CaS3O9 (C2)
functional: G0W0 from r²SCAN
lowest direct E_g^QP (G0W0 from r2SCAN): 6.72 eV
lowest direct bandgap relative to the fundamental bandgap (one-shot GW from r2SCAN): 0.08 eV

CdK4P2 (R-3m), start: r²SCAN
functional: G0W0 from r²SCAN
lowest direct E_g^QP (G0W0 from r2SCAN): 2.01 eV
lowest direct bandgap relative to the fundamental bandgap (one-shot GW from r2SCAN): 0.10 eV

AlClF4 (P21/c)
functional: G0W0 from r²SCAN
lowest direct E_g^QP (G0W0 from r2SCAN): 7.71 eV
lowest direct bandgap relative to the fundamental bandgap (one-shot GW from r2SCAN): 0.00 eV

ordered In0.5Al0.5OHF2 (Imma)
functional: G0W0 from r²SCAN
lowest direct E_g^QP (G0W0 from r2SCAN): 8.40 eV
lowest direct bandgap relative to the fundamental bandgap (one-shot GW from r2SCAN): 0.00 eV